Calculations on the (0001) surface of Au2ZnGa2 (P-3m1) (5.3 Å film) with DFT (PBEsol) (remark: doubtful) yield a WF of 4.4 eV.
Calculations on Ag2Cu7 (C2/m) with DFT (r2SCAN) yield a volume of 13 Å³ per atom.